compound & symmetry & system & functional & mean Fermi velocity [10⁵ m/s] & mean in-plane stress, positive in tension [GPa] \\
\hline
B2 AuLu & Pm-3m & under biaxial strain of +2% in the (001) plane & DFT (PBEsol) & 7.016 & 2.231 \\